CrGeO<sub>4</sub> [I4<sub>1</sub>md, tetragonal] (temperature: 900) was studied in r²SCAN, where its four-phonon contribution to the total scattering rate of heat-carrying phonons at 900 K (BTE, r2SCAN) equals 7.0 % and its thermal-conductivity-weighted median phonon mean free path at 900 K from r2SCAN BTE calculations equals 14.2 nm.